Calculated properties

crystal & symmetry & case & theory & remark & result \\
\hline
Sc$_{2}$CuIn & P4/mmm & constrained to the Sc$_{2}$AuIn lattice & DFT (LDA) & - & density of states within about 0.2 eV of the Fermi level 0.933 states/eV per atom; mean Fermi velocity 2.800 10⁵ m/s \\
CrIr$_{3}$ & Pm-3m & uniaxial strain ∥ [111]: +3% & DFT-r2SCAN & - & density of states within about 0.2 eV of the Fermi level 0.688 states/eV per atom; mean Fermi velocity 5.777 10⁵ m/s; spin polarisation near the Fermi level 40.15 %; largest spin moment on one atom 2.490 μB; energy relative to the unstrained cell 22.65 meV/atom; uniaxial stress, positive in tension 16.91 GPa \\
ordered Sn$_{0.25}$Si$_{0.75}$ & Pmma & uniaxial strain ∥ [001]: -3% & DFT (LDA) & - & density of states within about 0.2 eV of the Fermi level 0.113 states/eV per atom \\
TiTaN$_{2}$ & Pmmn & constrained to the TiMoN$_{2}$ lattice & OFR2 & - & density of states within about 0.2 eV of the Fermi level 0.364 states/eV per atom \\
VRuCuAu & Pmmm & - & DFT-PBEsol & - & density of states within about 0.2 eV of the Fermi level 0.645 states/eV per atom; spin polarisation near the Fermi level 41.64 %; shear modulus (Hill average) 82.02 GPa; Young's modulus (Hill average) 218.9 GPa; largest spin moment on one atom 0.985 μB; Poisson's ratio (Hill average) 0.334 \\
WAlS$_{4}$ & Cmmm & +1.8% [100]/[001] shear strain & DFT-PBEsol & - & density of states within about 0.2 eV of the Fermi level 0.594 states/eV per atom; energy relative to the unstrained cell 1.277 meV/atom; shear stress 1.211 GPa \\
TiOs$_{2}$Pb & Fm-3m & - & rSCAN & - & density of states within about 0.2 eV of the Fermi level 0.261 states/eV per atom; mean Fermi velocity 1.623 10⁵ m/s \\
TiNbC & R3m & - & DFT-PBEsol & - & density of states within about 0.2 eV of the Fermi level 0.731 states/eV per atom; mean Fermi velocity 3.333 10⁵ m/s; shear modulus (Hill average) 32.06 GPa; Young's modulus (Hill average) 90.88 GPa; elastic constant C11 328.4 GPa; elastic constant C12 135.0 GPa \\
Pb$_{4}$HgS$_{3}$Se$_{2}$ & I4mm & - & r2SCAN-L & - & density of states within about 0.2 eV of the Fermi level 0.063 states/eV per atom \\
GeNb$_{3}$C$_{3}$Sn & Pmm2 & - & HSE12s & - & density of states within about 0.2 eV of the Fermi level 0.384 states/eV per atom \\
211 MAX phase Ta$_{2}$AlC & - & - & PBEsol+SOC & - & density of states within about 0.2 eV of the Fermi level 0.370 states/eV per atom \\
MnCo$_{5}$Pt$_{2}$ & I4/mmm & - & DFT-HSE06 & - & density of states within about 0.2 eV of the Fermi level 0.235 states/eV per atom; spin polarisation near the Fermi level -29.60 %; largest spin moment on one atom 4.078 μB \\
Ag$_{3}$Al & Pm-3m & - & DFT-HSE06 & - & density of states within about 0.2 eV of the Fermi level 0.241 states/eV per atom; mean Fermi velocity 13.80 10⁵ m/s \\
Ti$_{2}$InN & R-3m & - & SCAN & - & density of states within about 0.2 eV of the Fermi level 0.603 states/eV per atom; mean Fermi velocity 2.637 10⁵ m/s \\
BaZn$_{4}$Si$_{3}$ & P4/mmm & - & DFT-HSE06 & - & density of states within about 0.2 eV of the Fermi level 0.176 states/eV per atom \\
SrMg$_{2}$Au & Cmcm & - & DFT-HSE06 & - & density of states within about 0.2 eV of the Fermi level 0.448 states/eV per atom; shear modulus (Hill average) 19.66 GPa; Young's modulus (Hill average) 49.76 GPa; Poisson's ratio (Hill average) 0.266; longitudinal speed of sound in a polycrystal 3.434 km/s; transverse speed of sound in a polycrystal 1.940 km/s \\
NiGeN$_{2}$ & P6$_{3}$/mmc & - & DFT-r2SCAN & - & density of states within about 0.2 eV of the Fermi level 0.292 states/eV per atom \\
VTe$_{2}$ & P6$_{3}$mc & - & DFT (LDA) & - & density of states within about 0.2 eV of the Fermi level 0.865 states/eV per atom; spin polarisation near the Fermi level 17.49 %; largest spin moment on one atom 0.864 μB \\
SrAl$_{5}$ & F-43m & constrained to the SrMg$_{5}$ lattice & rMS-RPBEl & doubtful & density of states within about 0.2 eV of the Fermi level 0.575 states/eV per atom \\
CaMg$_{6}$Y & P4/mmm & - & SCAN+rVV10 & - & density of states within about 0.2 eV of the Fermi level 0.682 states/eV per atom \\
MgMnSn & P4/nmm & - & DFT-HSE06 & - & density of states within about 0.2 eV of the Fermi level 0.270 states/eV per atom; spin polarisation near the Fermi level -17.26 %; largest spin moment on one atom 4.405 μB \\
LuY$_{2}$Cu & P4/mmm & constrained to the LaY$_{2}$Cu lattice & vdW-DF2 & - & density of states within about 0.2 eV of the Fermi level 1.553 states/eV per atom; mean Fermi velocity 2.356 10⁵ m/s \\
LaPt$_{3}$ & Pm-3m & - & DFT-PBEsol & - & density of states within about 0.2 eV of the Fermi level 0.629 states/eV per atom; Drude plasma energy (mean over directions) 5.208 eV; resistivity times mean free path, ρλ (mean over directions) 12.36 10⁻¹⁶ Ω m² \\
VSn$_{2}$Se$_{4}$Te$_{2}$ & C2/m & - & rVV10 & not the ground state & density of states within about 0.2 eV of the Fermi level 0.790 states/eV per atom; spin polarisation near the Fermi level 11.74 %; shear modulus (Hill average) 11.72 GPa; Young's modulus (Hill average) 31.93 GPa; largest spin moment on one atom 1.159 μB; Poisson's ratio (Hill average) 0.362 \\